Computed values

r2SCAN meta-GGA predicts that Ni6SnAs (P4/mmm) has an absorptive part of the interband relative permittivity at 3 eV of 9.5 and an absorptive part of the interband relative permittivity at 5 eV of 8.7.